At the AM05 level, monoclinic K2LiBP2 (space group C2/m, monoclinic) shows a volume of 24.5 Å³ per atom.